Task: estimate the r²SCAN result for Ba4Pt3 (space group I-43d).
Answer: real part of the dielectric function at 633 nm 1.5 and imaginary part of the dielectric constant at a wavelength of 633 nm 4.9

Task: estimate the r²SCAN result for As3Ba2Pd6 (space group P-62m).
Answer: real part of the dielectric function at 633 nm 0.80 and imaginary part of the dielectric constant at a wavelength of 633 nm 16

Task: estimate the r²SCAN result for Hf2Al3Ge2 (space group C2/m).
Answer: real part of the dielectric function at 633 nm 6.8 and imaginary part of the dielectric constant at a wavelength of 633 nm 28

Q: What does r²SCAN+rVV10 give for La3NSb (space group P63/mmc)?
A: The real part of the dielectric function at 633 nm is 0.98 and the imaginary part of the dielectric constant at a wavelength of 633 nm is 6.8.

Task: estimate the r²SCAN result for ε-NNi3.
Answer: real part of the dielectric function at 633 nm -1.1 and imaginary part of the dielectric constant at a wavelength of 633 nm 22

Q: What does r²SCAN give for Rh2RuY4 (space group I4/mmm)?
A: The real part of the dielectric function at 633 nm is -1.5 and the imaginary part of the dielectric constant at a wavelength of 633 nm is 12.

Q: What does r²SCAN+rVV10 give for S2SbSn6Te3 (space group C2/m)?
A: The real part of the dielectric function at 633 nm is -5.2 and the imaginary part of the dielectric constant at a wavelength of 633 nm is 47.

Task: estimate the r²SCAN result for AlMnV (space group P4/nmm).
Answer: real part of the dielectric function at 633 nm 10 and imaginary part of the dielectric constant at a wavelength of 633 nm 25

Task: estimate the r²SCAN result for NiSb2Zr6 (space group P-62m).
Answer: real part of the dielectric function at 633 nm 4.3 and imaginary part of the dielectric constant at a wavelength of 633 nm 19

Q: What does r²SCAN give for Zr4C2As (space group Cmcm)?
A: The real part of the dielectric function at 633 nm is 2.3 and the imaginary part of the dielectric constant at a wavelength of 633 nm is 13.

Task: estimate the r²SCAN result for Co3Sc2Si (space group R-3m).
Answer: real part of the dielectric function at 633 nm -5.4 and imaginary part of the dielectric constant at a wavelength of 633 nm 20

Q: What does r²SCAN give for B2Lu3Ni7 (space group P63/mmc)?
A: The real part of the dielectric function at 633 nm is -5.3 and the imaginary part of the dielectric constant at a wavelength of 633 nm is 23.

Task: estimate the r²SCAN+rVV10 result for MgSc5Se8 (space group F-43m).
Answer: real part of the dielectric function at 633 nm 7.1 and imaginary part of the dielectric constant at a wavelength of 633 nm 0.06

Task: estimate the r²SCAN result for AgMg5Pd3 (space group P63/mcm).
Answer: real part of the dielectric function at 633 nm -14 and imaginary part of the dielectric constant at a wavelength of 633 nm 6.4

Q: What does r²SCAN give for Y2Pd4CuAs3 (space group P-4m2)?
A: The real part of the dielectric function at 633 nm is -1.1 and the imaginary part of the dielectric constant at a wavelength of 633 nm is 14.

Q: What does r²SCAN give for NiIrPt (space group P4/nmm)?
A: The real part of the dielectric function at 633 nm is -22 and the imaginary part of the dielectric constant at a wavelength of 633 nm is 26.

Task: estimate the r²SCAN result for CeCm4N5 (space group R-3m).
Answer: real part of the dielectric function at 633 nm 5.7 and imaginary part of the dielectric constant at a wavelength of 633 nm 7.8

Q: What does r²SCAN give for Nb2Pt3Rh3 (space group Pmmm)?
A: The real part of the dielectric function at 633 nm is 8.7 and the imaginary part of the dielectric constant at a wavelength of 633 nm is 42.

Task: estimate the r²SCAN result for Ti3CSb (space group Cmcm).
Answer: real part of the dielectric function at 633 nm 1.4 and imaginary part of the dielectric constant at a wavelength of 633 nm 15

Q: What does r²SCAN give for HfNb2Ta (space group P4/mmm)?
A: The real part of the dielectric function at 633 nm is -9.0 and the imaginary part of the dielectric constant at a wavelength of 633 nm is 11.

Task: estimate the r²SCAN result for Mn2NiS4 (space group Fd-3m).
Answer: real part of the dielectric function at 633 nm 3.1 and imaginary part of the dielectric constant at a wavelength of 633 nm 7.8

Task: estimate the r²SCAN result for Cu4GaSi3Sr2 (space group P-4m2).
Answer: real part of the dielectric function at 633 nm -8.2 and imaginary part of the dielectric constant at a wavelength of 633 nm 10

Task: estimate the r²SCAN result for P2S3Sc6Zn (space group C2/m).
Answer: real part of the dielectric function at 633 nm -1.3 and imaginary part of the dielectric constant at a wavelength of 633 nm 8.7

Q: What does r²SCAN+rVV10 give for La6Te8Y (space group Fm-3m)?
A: The real part of the dielectric function at 633 nm is 2.8 and the imaginary part of the dielectric constant at a wavelength of 633 nm is 3.0.